{"formula": "CdAg4Sc5", "sg": "P4/mmm", "xc": "MS2", "remark": "doubtful: it includes the strain energy of another functional's geometry", "E_form [eV atom⁻¹]": -0.3}
{"formula": "Zn4NbTi", "sg": "F-43m", "xc": "r2SCAN", "E_form [eV atom⁻¹]": -0.2}
{"formula": "Na2ThSb2", "sg": "P-3m1", "xc": "r²SCAN+SOC", "E_form [eV atom⁻¹]": -0.8}
{"formula": "2H-VS2", "xc": "RPA@PBEsol", "remark": "doubtful: it includes the strain energy of another functional's geometry", "E_form [eV atom⁻¹]": -1.0}
{"formula": "Nb5Sb", "sg": "Cmmm", "xc": "HSE06", "E_form [eV atom⁻¹]": -0.2}
{"formula": "NiGe2", "sg": "I4/mmm", "xc": "vdW-DF-cx", "remark": "doubtful: it includes the strain energy of another functional's geometry", "E_form [eV atom⁻¹]": 0.2}
{"formula": "Mo2W3N5", "sg": "Cm", "xc": "PET-OMat-S (machine-learned potential)", "E_form [eV atom⁻¹]": -0.3}
{"formula": "PtNi4Ti5", "sg": "P4/mmm", "xc": "PBEsol", "E_form [eV atom⁻¹]": -0.5}
{"formula": "NbCuO3", "sg": "C2/m", "xc": "PBEsol", "E_form [eV atom⁻¹]": -2.0}
{"formula": "HgN4H8Cl2", "sg": "C2/m", "xc": "LAK", "remark": "doubtful: it includes the strain energy of another functional's geometry", "E_form [eV atom⁻¹]": -0.3}
{"formula": "Au5Ge", "sg": "R32", "xc": "PBEsol", "E_form [eV atom⁻¹]": 0.0}
{"formula": "Sn2Mn", "sg": "P4/mmm", "measured": "Sn2Mn (tetragonal, I4/mcm): formation enthalpy = -27.4 kJ/mol (298 K)", "xc": "r2SCAN", "remark": "not the ground state; doubtful", "E_form [eV atom⁻¹]": 0.1}
{"formula": "FrKNaSb", "sg": "P-3m1", "xc": "r²SCAN+D3(BJ)+SOC", "E_form [eV atom⁻¹]": -0.6}
{"formula": "BiScS", "sg": "P4/nmm", "xc": "optPBE-vdW", "E_form [eV atom⁻¹]": -1.0}
{"formula": "SnTiSr3O7", "sg": "I4mm", "xc": "r2SCAN", "E_form [eV atom⁻¹]": -3.0}
{"formula": "FeLi4P2", "sg": "Immm", "xc": "HSE06", "remark": "doubtful: it includes the strain energy of another functional's geometry", "E_form [eV atom⁻¹]": -0.4}